r2SCAN+rVV10 run on wurtzite Al0.75Sc0.25N co-doped with Si on 4.17% of cation sites and C on 4.17% of anion sites, fully relaxed, single Al34Sc12Si2C2N46 SQS, single domain (remark: this method missed its lab check) finished: piezoelectric modulus d33 = 16.2 pm/V, piezoelectric modulus d31 = -5.8 pm/V, piezoelectric modulus d15 = -2.3 pm/V, clamped-film piezoelectric coefficient d33,f along c = 9.97 pm/V